Compound	Space group	Case	Theory	Computed widest gap near the Fermi level [eV]	Computed gap between filled and empty levels [eV]
LiCuO (lithium copper oxide)	Cmme	neutral Li-on-Cu antisite, 24-atom supercell	DFT (PBE)	1.335	1.335
Mo2SSeTe2	Cm	-	PBE0	1.614	1.614
Mo4Se4TeS3	Cm	Sb substitutional on Se (site 1 of 4), 1 out of 8	HSE06 hybrid DFT	0.705	0.000
YIn2N3 (yttrium indium nitride)	P-3m1	-	r²SCANh	2.121	2.121
ordered Ge0.5Si2.5N4	I-4	Ce substitutional on Si (site 1 of 2), 1 out of 10	DFT (PBEsol)	1.149	1.149
InAlCTe	R3m	As substitutional on Te, 25% As substitution	WC	0.533	0.000
SnGeSiN4	Cm	In substitutional on Sn, 1 out of 4	optB88-vdW	0.943	0.000
Ge2Sc2Te5	P-3m1	-	HSE03	0.980	0.980